First-principles data

formula, symmetry, system, method, remark, result, expt.
orthorhombic ZnO (zinc oxide), Pbca, "(010) surface, 9.6 Å thick", HSE06, -, calculated minimum direct band gap 2.904 eV, bulk ZnO (P63mc): band gap 3.3 eV (298 K)
monoclinic BiTe2, C2/m, "freestanding sheet, number of layers: 1", HSE06+D3(BJ), -, calculated minimum direct band gap 1.607 eV; mh* (harmonic average over directions) 0.192 m₀, -
hexagonal PtLa2Se (11-20) surface, P6_3/mmc, 4.1 Å thick, r²SCAN, -, calculated minimum direct band gap 0.149 eV, -
Zn2WO4, C2/c, "(001) surface, 8.7 Å film", HISS, "doubtful: the cells may differ in a second way, such as a distortion that only some of them made, so their differences needn't come from the stated change", calculated minimum direct band gap 2.836 eV, -
rhombohedral SnPb2Mg2S5, R-3m, -, PBEsol, doubtful: the gap is so narrow that the bands may be crossed or inverted, calculated minimum direct band gap 0.531 eV, -
tetragonal HgI2 (mercuric iodide), I4_1/amd, "freestanding sheet, 2L", HISS, -, calculated minimum direct band gap 2.901 eV; mh* (harmonic average over directions) 0.787 m₀, "bulk HgI2 (tetragonal, P42/nmc): band gap 2.13 eV (300 K, direct)"
orthorhombic ZnHgTe2 (100) surface, Pna2_1, 7.7 Å thick, HSE06, -, calculated minimum direct band gap 1.850 eV, -
monoclinic NbSe2I2, C2/m, "freestanding sheet, number of layers: 1", HSE06+D3, -, calculated minimum direct band gap 2.113 eV, -
BaSiO3, P212121, "(001) surface, 6.2 Å film", PBEsol, -, calculated minimum direct band gap 4.132 eV, -
trigonal Be2MgN2 (10-11) surface, P-3m1, 11.4 Å thick, HSE06, -, calculated minimum direct band gap 3.708 eV, -
monoclinic BiCuO3 (001) surface, P2_1/c, 4.2 Å thick, HSE06, -, calculated minimum direct band gap 2.041 eV, -
cubic AlNaCs2F6 (110) surface, -, 6.1 Å thick, PBEsol, -, calculated minimum direct band gap 5.320 eV, -
monoclinic Cs2Po5 (001) surface, C2/m, 10.6 Å thick, HSE06, -, calculated minimum direct band gap 0.725 eV, -
Cd3S2Te, Imm2, -, PBEsol+D3(BJ), -, calculated minimum direct band gap 0.434 eV, -
orthorhombic PtNa2S2 (100) surface, Cmc2_1, 3.6 Å thick, HISS, -, calculated minimum direct band gap 2.330 eV, -
Ca3Al2O6, I4/mmm, "(101) surface, 7.2 Å film", HISS, -, calculated minimum direct band gap 5.603 eV, -
rhombohedral ZnHgSSe (11-20) surface, R3m, 8.1 Å thick, r2SCAN+D3(BJ), -, calculated minimum direct band gap 1.549 eV, -
orthorhombic Y2GeAs (001) surface, Cmcm, 4.0 Å thick, HSE06, -, calculated minimum direct band gap 0.624 eV, -
monoclinic Zr2N2O (100) surface, C2/m, 15.6 Å thick, HSE06, -, calculated minimum direct band gap 2.943 eV, -
Tl4InBr5, I4/m, "(110) surface, 14.6 Å film", SCAN+rVV10, -, calculated minimum direct band gap 2.442 eV, -
monoclinic Zn3Hg2S4Se, Cm, -, HSE06, -, calculated minimum direct band gap 1.637 eV, -
monoclinic AlBa2SiP, P2_1/m, -, HSE06, -, calculated minimum direct band gap 0.852 eV, -
monoclinic BiLaO2Se (010) surface, P2_1/m, 8.1 Å thick, r²SCAN, -, calculated minimum direct band gap 2.649 eV, -
hexagonal WN2 (tungsten dinitride), P6_422, "(10-11) surface, 15.8 Å thick", HSE06, -, calculated minimum direct band gap 0.949 eV, -